Calculated properties

InSn2Sb3 [I4/mmm], S replacing Sb (next to 1 In and 5 Sn), 1 of 15 replaced by HSE06 (remark: doubtful: it includes the strain energy of another functional's geometry) -> substitution energy E_sub -0.61 eV
Mg5Bi [P-62m] by OFR2 (remark: doubtful: it includes the strain energy of another functional's geometry) -> E_form 0.00 eV atom⁻¹
TlLaIn2Cl6 [R3] by DD-RSH-CAM -> calculated band gap 5.00 eV
(001)-oriented Ta2NbMo8 surface [C2/m], film thickness 13.7 Å by PBEsol -> workfunction 3.86 eV
rhombohedral double perovskite Ba2BiTaO6, Ni replacing Ta, 1 of 4 replaced by HSE06 (remark: doubtful: it includes the strain energy of another functional's geometry) -> substitution energy E_sub 9.59 eV
Ta2Mo [P-3m1], W substituting for Ta (next to 6 Mo and 2 Ta), 1 in 24 by HSE12 -> electronic density of states near the Fermi level (within about 0.4 eV) 0.701 states/eV per atom
CaRhIn4 [Pmma], Pb replacing In (next to 2 Ca, 8 In and 2 Rh), 1 of 16 replaced by r2SCAN+rVV10+SOC (remark: doubtful: it includes the strain energy of another functional's geometry) -> substitution energy E_sub 0.48 eV
(100)-oriented MgZn2S2Se surface [Imm2], film thickness 3.9 Å by r2SCAN -> conduction band minimum below the vacuum level 3.08 eV
Hf3Si [Pm-3m], (111) surface, 9.7 Å film by HSE06 -> workfunction 4.14 eV
MnN2Cl2 [C2/m] by DD-RSH-CAM (remark: not the ground state) -> calculated maximum gap around the Fermi energy 8.189 eV, calculated E_LUMO − E_HOMO 8.189 eV, largest local spin magnetic moment μ_spin 4.715 Bohr magnetons
MgYSc4Se8 [R3m], Cl replacing Se (next to 1 Mg and 3 Sc), 1 of 16 replaced by MS-B86bl -> electronic density of states near the Fermi level (within about 0.4 eV) 0.526 states/eV per atom
Ca6La3Al2GaN3 [C2/m] by SG4 (remark: doubtful: it includes the strain energy of another functional's geometry) -> E_form -0.65 eV atom⁻¹